First-principles data

Task: estimate the r2SCAN+rVV10 result for a ferroelectric Pca2_1 Hf0.5Zr0.5O2(001) film sandwiched between Ti-terminated TiN(111) electrodes under short-circuit conditions (8 cation planes thick, ordered alloy, rock-salt TiN strained to fit the film, abrupt single-domain model, polarization counted from cubic fluorite, with W in place of all the outermost cations and 1 O added for each outermost cation at its top interface, polarized away from the top interface, at the interface that the polarization points away from) (remark: not checked against measurements; the film became distorted at an interface; the film reconstructed here).
Answer: O(film)–Ti(electrode) contacts per unit interface area 30.3 per nm², closest O(film)···Ti(electrode) contact 1.91 Å, average contact length d_avg from oxygen in the film to titanium in the electrode 2.07 Å, W(film)–Ti(electrode) contacts per unit interface area 25.2 per nm², closest W(film)···Ti(electrode) contact 2.57 Å and average contact length d_avg from tungsten in the film to titanium in the electrode 3.21 Å